## Sr3TaAl2O9 (P-3m1, No. 164)
r²SCAN+rVV10 results
density of states N(E) averaged over approximately E_F ± 0.4 eV: 0.340 states/eV per atom

## NaSrCuF6 (P312, No. 149), V(F)^0 center, 27-atom cell
r2SCAN results
largest atomic shift in the host crystal: 0.758 Å

## Cs2CdS2 (Ibam), neutral S interstitial, 50-atom cell
r2SCAN results
largest atomic shift in the host crystal: 0.747 Å

## ZrW2MoSe3S5 (Pm, No. 6)
HSE06+D3(BJ) results
remark: doubtful: it includes the strain energy of another functional's geometry
heat of formation: -0.94 eV per atom

## NaAg2Cl3 (I4/mmm)
r²SCAN+D4 results
cell volume per atom: 21.2 Å^3/atom

## Sc2Zr6SO (Fm-3m, No. 225)
MACE-MPA-0 (machine-learned potential) results
heat of formation: -0.82 eV per atom

## TlHgInBr6 (P312, No. 149)
DD-RSH-CAM results
calculated VBM–CBM gap: 3.76 eV

## Na2SiTeO6 (R3, No. 146)
HSE06 results
lattice parameter a: 4.972 Å
unit-cell edge length c: 15.98 Å

## BaCu2Sb2 (P4/nmm, No. 129)
PBEsol results
density of states N(E) averaged over approximately E_F ± 0.2 eV: 0.351 states/eV per atom

## Sc3Pd2 (P4/mbm, No. 127), (100) face, 7.3 Å film
HSE06 results
calculated VBM–CBM gap: 0.00 eV

## Ir7Rh3 (P-1, No. 2), Fe(Rh) center (next to 12 Ir), 1 in 9
PBEsol results
ΔE_sub: -0.10 eV

## InGaAsSb (P2221, No. 17), (110) face, 17.3 Å film
optPBE-vdW results
ionisation energy: 4.77 eV

## Sn2HgS3 (I4/mmm, No. 139), (110) face, 11.5 Å film
PBEsol results
ionisation energy: 4.38 eV

## Cd3HgSe4 (Pm, No. 6), Au(Cd) center (site 1 of 3), 1 in 12
DD-RSH-CAM results
calculated largest spacing between adjacent energy levels near the Fermi level: 0.558 eV
maximum local spin moment: 0.155 μ_B

## K3TeH (Pm-3m, No. 221)
HSE06 results
calculated largest spacing between adjacent energy levels near the Fermi level: 3.874 eV
calculated energy separation between the highest filled and lowest empty states: 3.874 eV

## In3GaAl3P7 (Cm, No. 8), V(P)^0 center (site 1 of 7), 42-atom cell
r²SCANh results
remark: doubtful
total spin magnetic moment of the cell: 1 μ_B